Simulation summary

Within PBEsol, CaCuTeF (space group P4/nmm) (remark: doubtful) is found to have a harmonic average of the effective mass of holes over crystal directions of 0.453 m0.
Al6AsN5 (space group P31m) was studied in PBEsol (remark: doubtful), where its harmonic average of the effective mass of holes over crystal directions equals 1.605 m0.